We ran r2SCAN+rVV10 on KScGeO4 [Pnma] (treated as non-magnetic) and found that its calculated least direct gap is 4.64 eV. We ran hybrid DFT (HSE06) on Ra4CuAsS3 [P-3m1] and found that its calculated band gap is 1.1 eV.